Calculations on Cu₃BiSe₄ in I-42m with SevenNet-0 (machine-learned potential) yield a shear modulus (Hill average) of 7.68 GPa, a Young's modulus (Hill average) of 21.98 GPa, an elastic constant C11 of 61.62 GPa, an elastic constant C12 of 50.54 GPa, an elastic constant C13 of 48.82 GPa and an elastic constant C33 of 57.76 GPa.